{"compound": "TaON", "space_group": "I41md", "method": "r2SCAN", "strongest Raman line [cm-1]": 696, "strongest Raman line percent of area": 33, "strongest Raman line efficiency [×10⁻⁹ per cm per sr]": 2200, "total Raman efficiency [×10⁻⁹ per cm per sr]": 6900, "mean electronic permittivity": 6.69}
{"compound": "AlB2-type MgB2", "space_group": "P6/mmm", "system": "electrons", "method": "HSE06 with spin–orbit coupling", "Seebeck coefficient at 600 K (doping 1e+18 per cm³) [μV/K]": 5, "Seebeck coefficient at 600 K (doping 1e+19 per cm³) [μV/K]": 5, "Seebeck coefficient at 600 K (doping 1e+20 per cm³) [μV/K]": 5, "Seebeck coefficient at 600 K (doping 1e+21 per cm³) [μV/K]": 6}